Calculated properties

r²SCAN with HSE06 band edges run on ZnGa2GeN4 (I-42m), Li on Zn's site (remark: further charges may be stable) finished: number of unpaired spins in charge state 0 = 1, number of unpaired spins in charge state -1 = 0.00
r²SCAN with HSE06 band edges run on trigonal Zn4CdS5 (P3m1, #156), antisite S on the Cd sublattice (SCd), site 1a at 0 0 0 (remark: further charges may be stable) finished: number of unpaired spins in charge state +2 = 0.00, number of unpaired spins in charge state +1 = 1, number of unpaired spins in charge state 0 = 0.00
r²SCAN with HSE06 band edges run on orthorhombic scandium(III) sulfide (Sc2S3) (Fddd, #70), Sc interstitial (Sc_i) (remark: further charges may be stable) finished: number of unpaired spins in charge state +3 = 0.00, number of unpaired spins in charge state +2 = 1
r²SCAN with HSE06 band edges run on monoclinic CuYSe2 (C2/m, #12), antisite Y on the Cu sublattice (YCu) (remark: further charges may be stable) finished: number of unpaired spins in charge state +2 = 0.00, number of unpaired spins in charge state +1 = 1, number of unpaired spins in charge state 0 = 0.00